We ran transition-state theory on HSE06-D3(BJ)//r2SCAN+rVV10 on the reaction O-SiH2I* + OH → O-SiHI* + H2O (hydrogen abstraction by a radical; following O-H* + SiH2I2 → O-SiH2I* + HI; the grafted Si is bonded to one O of the surface) on α-cristobalite SiO2(101) with 4.9 single silanols per nm² (1.63 nm² cell) (remark: not checked against measurements; a lower path may exist; depends by tenths of an eV on whether the radical is hydrogen-bonded; depends on whether the radical takes a hydrogen bond; the saddle may be that of another motion) and found that its log10 of the rate constant of crossing the barrier in s⁻¹ (from the adsorbed state, 400 °C) is 12.1.